r2SCAN gives rhombohedral Y$_{2}$Mg$_{17}$ intermetallic (No. 166) an absorption cross section per particle volume (C$_{abs}$/V) for a small sphere immersed in water, 400 to 700 nm of 9.7 μm²/μm³ and an absorption cross section per particle volume (C$_{abs}$/V) for a small sphere immersed in water, 700 to 1350 nm of 3.0 μm²/μm³.

r2SCAN gives monoclinic Mg$_{8}$RhAu$_{2}$ intermetallic (No. 12) an absorption cross section per particle volume (C$_{abs}$/V) for a small sphere immersed in water, 400 to 700 nm of 17 μm²/μm³ and an absorption cross section per particle volume (C$_{abs}$/V) for a small sphere immersed in water, 700 to 1350 nm of 3.6 μm²/μm³.

r2SCAN predicts that CaMgIr4 (F-43m) has an absorption cross section per particle volume (C$_{abs}$/V) for a small sphere immersed in water, 400 to 700 nm of 7.9 μm²/μm³ and an absorption cross section per particle volume (C$_{abs}$/V) for a small sphere immersed in water, 700 to 1350 nm of 2.8 μm²/μm³.

r2SCAN predicts that orthorhombic BaSrAl$_{2}$ intermetallic (No. 38) has an absorption cross section per particle volume (C$_{abs}$/V) for a small sphere immersed in water, 400 to 700 nm of 23 μm²/μm³ and an absorption cross section per particle volume (C$_{abs}$/V) for a small sphere immersed in water, 700 to 1350 nm of 8.2 μm²/μm³.

r2SCAN predicts that Ca5Mg4 (I4/mmm) has an absorption cross section per particle volume (C$_{abs}$/V) for a small sphere immersed in water, 400 to 700 nm of 39 μm²/μm³ and an absorption cross section per particle volume (C$_{abs}$/V) for a small sphere immersed in water, 700 to 1350 nm of 4.1 μm²/μm³.

r2SCAN gives orthorhombic Au$_{2}$Zn$_{3}$ intermetallic (No. 43) an absorption cross section per particle volume (C$_{abs}$/V) for a small sphere immersed in water, 400 to 700 nm of 8.9 μm²/μm³ and an absorption cross section per particle volume (C$_{abs}$/V) for a small sphere immersed in water, 700 to 1350 nm of 2.8 μm²/μm³.

r2SCAN predicts that monoclinic SrRh$_{2}$Bi$_{2}$ intermetallic (No. 11) has an absorption cross section per particle volume (C$_{abs}$/V) for a small sphere immersed in water, 400 to 700 nm of 26 μm²/μm³ and an absorption cross section per particle volume (C$_{abs}$/V) for a small sphere immersed in water, 700 to 1350 nm of 6.6 μm²/μm³.

r2SCAN predicts that rhombohedral Ba$_{2}$Mg$_{6}$ZnAl intermetallic (No. 166) has an absorption cross section per particle volume (C$_{abs}$/V) for a small sphere immersed in water, 400 to 700 nm of 17 μm²/μm³ and an absorption cross section per particle volume (C$_{abs}$/V) for a small sphere immersed in water, 700 to 1350 nm of 4.0 μm²/μm³.

r2SCAN predicts that orthorhombic ZrVW intermetallic (No. 74) has an absorption cross section per particle volume (C$_{abs}$/V) for a small sphere immersed in water, 400 to 700 nm of 10 μm²/μm³ and an absorption cross section per particle volume (C$_{abs}$/V) for a small sphere immersed in water, 700 to 1350 nm of 3.8 μm²/μm³.

r2SCAN+rVV10 predicts that orthorhombic La$_{3}$PS$_{2}$ (No. 71) has an absorption cross section per particle volume (C$_{abs}$/V) for a small sphere immersed in water, 400 to 700 nm of 12 μm²/μm³ and an absorption cross section per particle volume (C$_{abs}$/V) for a small sphere immersed in water, 700 to 1350 nm of 32 μm²/μm³.

r2SCAN gives Ni3B (P21/m) an absorption cross section per particle volume (C$_{abs}$/V) for a small sphere immersed in water, 400 to 700 nm of 21 μm²/μm³ and an absorption cross section per particle volume (C$_{abs}$/V) for a small sphere immersed in water, 700 to 1350 nm of 4.5 μm²/μm³.

r2SCAN gives Ta2WFe (P4/mmm) an absorption cross section per particle volume (C$_{abs}$/V) for a small sphere immersed in water, 400 to 700 nm of 11 μm²/μm³ and an absorption cross section per particle volume (C$_{abs}$/V) for a small sphere immersed in water, 700 to 1350 nm of 4.9 μm²/μm³.